{"compound": "monoclinic SrLa2F8", "space_group": "Cm", "method": "DFT-r2SCAN", "largest electro-optic tensor element r_ij [pm/V]": 1.08, "largest EO figure of merit n³r [pm/V]": 4.23, "largest n³r divided by the dielectric constant along the field [pm/V]": 0.44}
{"compound": "monoclinic K2ZnBr4 (dipotassium tetrabromozincate)", "space_group": "P21", "method": "r2SCAN and r2SCAN+rVV10", "largest electro-optic tensor element r_ij [pm/V]": 3.08, "largest EO figure of merit n³r [pm/V]": 14.4, "largest n³r divided by the dielectric constant along the field [pm/V]": 1.70}
{"compound": "orthorhombic La3AsS6", "space_group": "Cmc21", "method": "r2SCAN and r2SCAN+rVV10", "largest electro-optic tensor element r_ij [pm/V]": 14.3, "largest EO figure of merit n³r [pm/V]": 223, "largest n³r divided by the dielectric constant along the field [pm/V]": 16.8}
{"compound": "orthorhombic AgAlP2S6", "space_group": "Fdd2", "method": "DFT-r2SCAN", "largest electro-optic tensor element r_ij [pm/V]": 5.36, "largest EO figure of merit n³r [pm/V]": 50.1, "largest n³r divided by the dielectric constant along the field [pm/V]": 4.07}
{"compound": "monoclinic BiGaTe", "space_group": "Pm", "method": "r2SCAN and r2SCAN+rVV10", "largest electro-optic tensor element r_ij [pm/V]": 3.13, "largest EO figure of merit n³r [pm/V]": 87.2, "largest n³r divided by the dielectric constant along the field [pm/V]": 8.73}
{"compound": "rhombohedral MgIn2TiO6", "space_group": "R3", "method": "DFT-r2SCAN", "largest electro-optic tensor element r_ij [pm/V]": 6.06, "largest EO figure of merit n³r [pm/V]": 54.0, "largest n³r divided by the dielectric constant along the field [pm/V]": 3.03}
{"compound": "MgCd3Te4", "space_group": "Amm2", "method": "r2SCAN and r2SCAN+rVV10", "largest electro-optic tensor element r_ij [pm/V]": 5.44, "largest EO figure of merit n³r [pm/V]": 95.1, "largest n³r divided by the dielectric constant along the field [pm/V]": 10.0}
{"compound": "triclinic C5H8LiNO4", "space_group": "P1", "method": "r2SCAN and r2SCAN+rVV10", "largest electro-optic tensor element r_ij [pm/V]": 2.37, "largest EO figure of merit n³r [pm/V]": 9.79, "largest n³r divided by the dielectric constant along the field [pm/V]": 2.19}
{"compound": "monoclinic InAlSnF6", "space_group": "Cm", "method": "r2SCAN and r2SCAN+rVV10", "largest electro-optic tensor element r_ij [pm/V]": 7.63, "largest EO figure of merit n³r [pm/V]": 42.6, "largest n³r divided by the dielectric constant along the field [pm/V]": 2.71}
{"compound": "Au3TaTe4", "space_group": "P-43m", "method": "r2SCAN and r2SCAN+rVV10", "largest electro-optic tensor element r_ij [pm/V]": 1.92, "largest EO figure of merit n³r [pm/V]": 57.4, "largest n³r divided by the dielectric constant along the field [pm/V]": 5.42, "refraction index": 3.104}
{"compound": "orthorhombic CuCNH2S2", "space_group": "P212121", "method": "DFT-r2SCAN", "largest electro-optic tensor element r_ij [pm/V]": 1.26, "largest EO figure of merit n³r [pm/V]": 13.0, "largest n³r divided by the dielectric constant along the field [pm/V]": 1.76}
{"compound": "orthorhombic YInS3", "space_group": "Ama2", "method": "r2SCAN and r2SCAN+rVV10", "largest electro-optic tensor element r_ij [pm/V]": 4.28, "largest EO figure of merit n³r [pm/V]": 55.6, "largest n³r divided by the dielectric constant along the field [pm/V]": 5.06}